Calculations on Mn4ZnGaC2 (space group P-6m2, #187) with DFT-PBEsol yield a transverse speed of sound in a polycrystal of 3.642 km/s and an elastic Debye temperature of 547.9 K.
Calculations on TiMoC2 (space group R3m, #160) with r²SCAN+SOC yield a density of states within about 0.4 eV of the Fermi level of 0.084 states/eV per atom.
Calculations on the (100) surface of Ti2RuSi2 (space group P4/mbm, #127) (6.1 Å thick) with DFT-r2SCAN yield a mean distance to the nearest neighbour of 2.461 Å, a distance between the film's outermost nuclei of 5.069 Å and a shortest distance between two atoms of 2.355 Å.
Calculations on a neutral vacant Co site in XA-type Fe2CoSi (calculated in a cell of 32 atoms) with mBEEF yield a density of states within about 0.4 eV of the Fermi level of 0.540 states/eV per atom, a spin polarisation near the Fermi level of 7.84 %, a net spin moment of the cell of 38.59 μB and a largest spin moment on one atom of 2.763 μB.
Calculations on the (001) surface of ZrSi2O6 (space group C2/c, #15) (5.1 Å thick) with rigid-ion Morse (force field) yield a surface energy of 2.13 J/m².
Calculations on neutral antisite Zn on the Sc sublattice (8-fold site) in Sc4Zn3Al (space group R-3m, #166) (vs. pure elements, 32 atoms/cell) with PET-MAD-S 1.6 (machine-learned potential) yield a formation energy of 0.92 eV.
Calculations on NiTeO4 (space group P2_1/c, #14) with r²SCAN+rVV10 yield a largest spin moment on one atom of 1.674 μB.
With DFT-r2SCAN, we obtain for V3Se2S2 (space group Cm) a formation energy of -1.06 eV per atom.
Calculations on neutral antisite Ga on the Ni sublattice (site 2 of 5) in CrNi14Ga (space group P4/mmm, #123) (calculated in a cell of 32 atoms) with DFT-PBEsol yield a density of states within about 0.4 eV of the Fermi level of 1.413 states/eV per atom, a spin polarisation near the Fermi level of -21.60 %, a net spin moment of the cell of 8.046 μB and a largest spin moment on one atom of 0.612 μB.
With vdW-DF2, we obtain for the (110) surface of VTaNbC3 (space group I4mm, #107) (4.4 Å thick) (remark: doubtful: it includes the strain energy of another functional's geometry) a surface energy of 1.23 J/m².
With DFT-PBEsol, we obtain for a (11-20) film of YPd2Sb (about 11 Å thick (on the ordered crystal's own axes), with Ag for the outermost Pd) a work function of 4.31 eV.
Calculations on the (11-20) surface of Pb4CdS3Se2 (space group R3m, #160) (4.2 Å thick) with DFT-r2SCAN yield an ionization energy of 5.08 eV.
With DFT (LDA), we obtain for Mo2IrPt5 (space group Amm2, #38) a formation energy of -0.25 eV per atom.
Calculations on a neutral O self-interstitial in Ca6TiO8 (space group Fm-3m, #225) (calculated in a cell of 30 atoms) with DFT-HSE06 yield a calculated widest gap near the Fermi level of 4.859 eV and a calculated gap between filled and empty levels of 4.859 eV.
With optB88-vdW+U, we obtain for Mg2Zn5O7 (space group Imm2, #44) a calculated widest gap near the Fermi level of 2.037 eV and a calculated gap between filled and empty levels of 2.037 eV.
Calculations on ordered In0.6Ga0.4P0.4Sb0.6 (space group C2, #5) with DFT (LDA) yield a calculated gap between filled and empty levels of 0.087 eV.